A Ga atom (bonded to 4 O at 1.84 to 1.87 Å) in amorphous-phase InGaZnO4 (defect-free, quenched sample 1) was studied in r2SCAN meta-GGA (remark: such values missed their lab check; a learned potential made the glass), where its ⁷¹Ga quadrupole coupling constant (C_Q) equals -8.0 MHz and its asymmetry parameter η of the electric field gradient tensor equals 0.64.